Computed values

tetragonal (P42/nmc) HfO2 with Zr on 50% of the cation sites, with the dopants filling adjacent cation planes in turn, normal to the polar phase's b axis, stress-free, Hf16Zr16O64 cell; LDA; shortest cell edge in the pseudocubic setting 5.017 Å; intermediate axis length of the pseudocubic unit cell 5.017 Å; longest pseudocubic lattice parameter 5.107 Å
m-Hf0.5Zr0.5O2 (space group P21/c) with substitutional La at 6.25% and Al at 6.25% of cation sites plus charge-compensating vacancies at 3.12% of O sites, stress-free, one quasi-random Hf14Zr14La2Al2O62 cell; r2SCAN+rVV10 (remark: not checked against measurements); shortest cell edge in the pseudocubic setting 5.118 Å; intermediate axis length of the pseudocubic unit cell 5.199 Å; longest pseudocubic lattice parameter 5.287 Å
t-Hf0.5Zr0.5O2 (P42/nmc), clamped to the polar phase's (101) plane at 0% biaxial strain, in its own lowest orientation, one quasi-random Hf16Zr16O64 cell; PBEsol (remark: not checked against measurements); shortest cell edge in the pseudocubic setting 5.034 Å; intermediate axis length of the pseudocubic unit cell 5.065 Å; longest pseudocubic lattice parameter 5.182 Å
antipolar orthorhombic HfO2 (space group Pbca) in which cerium substitutes for 12.5% of the cations by filling consecutive cation layers one at a time (layers normal to b of the polar phase), stress-free, Hf28Ce4O64 cell; r²SCAN; shortest cell edge in the pseudocubic setting 5.073 Å; intermediate axis length of the pseudocubic unit cell 5.118 Å; longest pseudocubic lattice parameter 5.264 Å
polar orthorhombic (Pca21) Hf0.5Zr0.5O2 with Y on 6.25% of the cation sites and compensating vacancies on 1.56% of the O sites, clamped to the polar phase's (111) plane at -2% biaxial strain, in its own lowest orientation, one quasi-random Hf15Zr15Y2O63 cell; PBEsol (remark: not checked against measurements); shortest cell edge in the pseudocubic setting 5.027 Å; intermediate axis length of the pseudocubic unit cell 5.057 Å; longest pseudocubic lattice parameter 5.203 Å
strontium-doped o-HfO2 (Pbcn), dopant content 3.12% of cation sites, compensating oxygen-vacancy content 1.56% of oxygen sites, clamped to the polar phase's (001) plane at -3% biaxial strain, in its own lowest orientation, one quasi-random Hf31SrO63 cell; PBEsol (remark: not checked against measurements); shortest cell edge in the pseudocubic setting 4.872 Å; intermediate axis length of the pseudocubic unit cell 5.083 Å; longest pseudocubic lattice parameter 5.770 Å
Ga/Ta co-doped tetragonal Hf0.5Zr0.5O2 (P42/nmc) with 3.12% Ga and 3.12% Ta on the cation sites, stress-free, one quasi-random Hf15Zr15GaTaO64 cell; r²SCAN (remark: not checked against measurements); shortest cell edge in the pseudocubic setting 5.069 Å; intermediate axis length of the pseudocubic unit cell 5.070 Å; longest pseudocubic lattice parameter 5.220 Å
Gd/F co-substituted tetragonal Hf0.5Zr0.5O2 of space group P42/nmc, with Gd on 6.25% of cation sites and F on 3.12% of anion sites, stress-free, one quasi-random Hf15Zr15Gd2O62F2 cell; HSE06 (remark: not checked against measurements; the tetragonal cell is distorted, and is tetragonal only on average); shortest cell edge in the pseudocubic setting 5.108 Å; intermediate axis length of the pseudocubic unit cell 5.115 Å; longest pseudocubic lattice parameter 5.219 Å
barium-doped HfO2, monoclinic P21/c polymorph, 3.12% cation-site substitution, 1.56% of O sites vacant as compensation, clamped to the polar phase's (001) plane at -3% biaxial strain, in its own lowest orientation, one quasi-random Hf31BaO63 cell; LDA (remark: not checked against measurements); shortest cell edge in the pseudocubic setting 4.829 Å; intermediate axis length of the pseudocubic unit cell 5.046 Å; longest pseudocubic lattice parameter 5.343 Å
Hf0.5Zr0.5O2 in the polar orthorhombic phase (space group Pca2_1, No. 29) with uncompensated V_O on 1.56% of O sites, clamped to the polar phase's (001) plane at -2% biaxial strain, in its own lowest orientation, one quasi-random Hf16Zr16O63 cell; r2SCAN+rVV10 (remark: not checked against measurements); shortest cell edge in the pseudocubic setting 4.939 Å; intermediate axis length of the pseudocubic unit cell 5.144 Å; longest pseudocubic lattice parameter 5.265 Å
P42/nmc-phase Hf0.5Zr0.5O2 whose cation sites are 12.5% Sc and whose O sites are 3.12% vacant, the vacancies compensating the dopant, stress-free, one quasi-random Hf14Zr14Sc4O62 cell; PBEsol (remark: not checked against measurements); shortest cell edge in the pseudocubic setting 5.052 Å; intermediate axis length of the pseudocubic unit cell 5.055 Å; longest pseudocubic lattice parameter 5.122 Å
P42/nmc-phase HfO2 whose cation sites are 6.25% Gd and whose O sites are 1.56% vacant, the vacancies compensating the dopant, clamped to the polar phase's (001) plane at +3% biaxial strain, in its own lowest orientation, one quasi-random Hf30Gd2O63 cell; LDA (remark: not checked against measurements; the tetragonal cell is distorted, and is tetragonal only on average); shortest cell edge in the pseudocubic setting 5.005 Å; intermediate axis length of the pseudocubic unit cell 5.145 Å; longest pseudocubic lattice parameter 5.355 Å